{"compound": "C4H16B10", "space_group": "C2/c, #15", "method": "r2SCAN+rVV10", "electron mass 6° off the c-axis [m₀]": 1.3, "electron mass parallel to the b-axis [m₀]": 1.3, "conduction-band effective mass 6° off the bc-plane normal [m₀]": 1.7}
{"compound": "Nb3Mo3B4", "space_group": "Amm2, #38", "method": "DFT (r2SCAN)", "absorption cross section per particle volume (C_abs/V) for a small sphere immersed in water, 400 to 700 nm [μm²/μm³]": 10, "absorption cross section per particle volume (C_abs/V) for a small sphere immersed in water, 700 to 1350 nm [μm²/μm³]": 4.3}
{"compound": "CaMgTl2", "space_group": "Fm-3m, #225", "method": "DFT (r2SCAN)", "mean net atomic charge of Ca from Bader analysis [e]": 1.33, "mean net atomic charge of Mg from Bader analysis [e]": 1.34, "mean net atomic charge of Tl from Bader analysis [e]": -1.34}
{"compound": "PdPtZn4", "space_group": "C2/m", "method": "DFT (r2SCAN)", "elastic stiffness constant C11 [GPa]": 211, "elastic stiffness constant C12 [GPa]": 142, "elastic stiffness constant C13 [GPa]": 103, "elastic stiffness constant C22 [GPa]": 178, "elastic stiffness constant C23 [GPa]": 118, "elastic stiffness constant C33 [GPa]": 228}
{"compound": "Sc6Cu5In", "space_group": "Cmmm, #65", "method": "DFT (r2SCAN)", "CIELAB lightness": 69, "a*": 4, "color parameter b*": 3, "chroma C*": 5}
{"compound": "CsKTl2Cl8", "space_group": "I-4", "method": "r2SCAN+rVV10", "electric field gradient (EFG) Vzz at cesium nuclei [×10²¹ V/m²]": 0.056, "Cs-site field-gradient asymmetry parameter": 0.00, "absolute value of eQV_zz/h at the cesium nucleus [MHz]": 0.0046, "highest-frequency Cs NQR line [MHz]": 0.001, "electric field gradient (EFG) Vzz at potassium nuclei [×10²¹ V/m²]": 0.169, "K-site field-gradient asymmetry parameter": 0.00}
{"compound": "Pb5SeS4", "space_group": "C2/m, #12", "method": "r2SCAN with spin–orbit coupling", "valence-band spin splitting [meV]": 0.00, "coefficient α of the SOC-induced valence-band spin splitting [eV Å]": 0.00, "conduction-band spin splitting [meV]": 0.00, "k-linear conduction-band spin-splitting coefficient [eV Å]": 0.00}
{"compound": "reedmergnerite (NaSi3BO8)", "method": "hybrid DFT (HSE06)", "calculated Eg (direct) [eV]": 7.28, "calculated SOC-corrected band gap [eV]": 7.17}